Calculated properties

Q: What does optB88-vdW//rev-vdW-DF2 give for the reaction MoCl4* + AlH2* → AlH2Cl* + MoCl3* on Mo(110) (remark: the same calculation in rev-vdW-DF2 missed its lab check; only an estimate, as no saddle converged)?
A: The ΔE‡ from the separately adsorbed reactants is 0.77 eV.

Task: estimate the r2SCAN+rVV10//rev-vdW-DF2 result for the reaction CH3NCCH* + O* → CH2NCCH* + OH* on Ru(10-11) (remark: the same calculation in rev-vdW-DF2 missed its lab check).
Answer: ΔE‡ from the separately adsorbed reactants 1.74 eV

Task: estimate the optB88-vdW//rev-vdW-DF2 result for the reaction cyclo[CH(O)CH2CH2CHCHCH]* + O* → cyclo[CH(O)CH2CHCHCHCH]* + OH* on Rh(111) (remark: the same calculation in rev-vdW-DF2 missed its lab check).
Answer: ΔE‡ from the separately adsorbed reactants 1.32 eV

Task: estimate the optB88-vdW//rev-vdW-DF2 result for the reaction Me-amd* + HI* → HMe-amd* + I* on Ir(111) (HMe-amd: N,N'-dimethylacetamidine, Me-amd: N,N'-dimethylacetamidinate) (remark: the same calculation in rev-vdW-DF2 missed its lab check).
Answer: ΔE‡ from the separately adsorbed reactants 0.23 eV